Computed values

r2SCAN+D3(BJ) predicts that V4O9N [P1] (close pair) has a total spin magnetic moment of the cell of 2 Bohr magnetons and a maximum site-projected spin moment of 1.320 Bohr magnetons.
PBEsol predicts that Co2Ni [I4/mmm] has a wavenumber of the lowest-lying optical phonon at the Brillouin zone centre (negative if imaginary) of 186.8 cm⁻¹.
HSE06 gives Vac(F)^{0} (site 2 of 3) in AgF5Rh [#15] (28-atom cell, from the pure elements) (remark: doubtful: it includes the strain energy of another functional's geometry) a formation energy E_f of 2.11 eV.
PBEsol gives Ti(Ba)^{0} in Ba2O6RuTi [#139] (30-atom cell) a density of electronic states g(E) within roughly 0.4 eV on either side of the Fermi level of 0.319 states/eV per atom, a spin polarisation near the Fermi level of -44.39 %, a total spin magnetic moment of the cell of 3.984 Bohr magnetons and a maximum site-projected spin moment of 0.971 Bohr magnetons.
HISS predicts that the (001) face of ClNaO2 [#15] (11.4 Å film) has a computed Eg^dir of 5.439 eV.
r2SCAN gives the (010) face of Hg2S3Zn [#36] (3.5 Å film) an EA of 4.07 eV.
HSE06 predicts that the (11-20) face of Mg2Pb3S3Se2 [#166] (6.0 Å film) has an ionization energy of 4.89 eV.
r2SCAN predicts that Au(Mg)^{0} (site 2 of 5) in AuIn3Mg12 [#123] (32-atom cell) has an average outward relaxation of the first-neighbor shell around the defect of -0.083 Å and a maximum host-atom displacement of 0.138 Å.